DFT results

## bare monoclinic HfO2(-111), Hf atom (in Cl3Hf; bonded to 3 Cl, and to 2 O of the surface) of the adsorbed product of the step HfCl4 → HfCl3* + Cl*, coverage 0.76 per nm²
HSE06 ΔSCF on r2SCAN+rVV10 geometries results
remark: its lab check passed, but had no case like this; the product may have lower forms; less sure for a transition metal in a compound
ΔEB(Hf 4f7/2) relative to the substrate line: 0.71 eV

## α-cristobalite SiO2(101) with 4.9 single silanols per nm², Hf atom (in C2H8GaHfO3; bonded to 3 O, and to 2 O of the surface) of the adsorbed product of the step Hf-O-H* + GaMe3 → Hf-O-GaMe2* + CH4 (earlier: HfCl4 binds at O-H and loses Cl as HCl, then H2O replaces the grafted group's Cl with OH, releasing HCl (three times)), coverage 0.61 per nm²
HSE06 ΔSCF on r2SCAN+rVV10 geometries results
remark: not checked against measurements; the product may have lower forms; less sure for a transition metal in a compound
Hf 4f7/2 CLS relative to Hf coordinated to 4 Cl in an isolated HfCl4 molecule: -1.62 eV